Computed values

Ru2SiB2 (I4/mmm) by r²SCAN => shear modulus 176 GPa, Young's modulus 442 GPa
PdTa2 (Fmmm) by r²SCAN => shear modulus 65 GPa, Young's modulus 176 GPa
Co2TiSi (Fm-3m) by r²SCAN => shear modulus 117 GPa, Young's modulus 298 GPa
Ti4VGe3 (P6322) by r²SCAN => shear modulus 87 GPa, Young's modulus 217 GPa